r2SCAN + SOC run on rhombohedral SiP2Se6 [R3, no. 146], free holes (remark: The undoped crystal's own electrons and holes change the coefficient by 10 μV/K or more up to 10¹⁸ per cm³ at 900 K, and the second set's often at heavier doping and lower temperature too. Those values hang on the gap, and on giving electrons and holes the same relaxation time. r2SCAN usually makes a gap too narrow. HSE06 gives these bands a gap of 1.72 eV) finished: Seebeck coefficient at 900 K (doping 1e+18 per cm³) = 779 μV/K, Seebeck coefficient at 900 K (doping 1e+19 per cm³) = 631 μV/K, Seebeck coefficient at 900 K (doping 1e+20 per cm³) = 433 μV/K, Seebeck coefficient at 900 K (doping 1e+21 per cm³) = 237 μV/K
r2SCAN + SOC run on monoclinic RhAgF4 [P21/c, no. 14] (remark: The undoped crystal's own electrons and holes change the coefficient by 10 μV/K or more up to 10¹⁸ per cm³ at 600 K and up to 10¹⁹ at 900 K, and the second set's often at heavier doping and lower temperature too. Those values hang on the gap, and on giving electrons and holes the same relaxation time. r2SCAN usually makes a gap too narrow. HSE06 gives these bands a gap of 2.27 eV) finished: undoped carriers of each sign (600 K) = 1.6e+17 per cm³, undoped carriers of each sign (900 K) = 4.3e+18 per cm³
DFT-r2SCAN run on orthorhombic GaZnON [Pca21, no. 29] (remark: signs depend on the cell's orientation) finished: Pockels coefficient (r33) = 1.11 pm/V, Pockels coefficient (r13) = -0.87 pm/V, Pockels coefficient (r23) = -0.76 pm/V, Pockels coefficient (r51) = -0.53 pm/V, Pockels coefficient (r42) = -0.38 pm/V
PBEsol + SOC run on SnTi2C MAX phase finished: electron phonon coupling lambda = 0.24, three lowest branches share of lambda = 14 %, superconducting temperature = 0.00 K, superconducting temperature anisotropic = 0.00 K, Sommerfeld coefficient with phonon enhancement = 5.1 mJ/(K² mol of formula units), states of both spins at Fermi level = 0.43 per eV per atom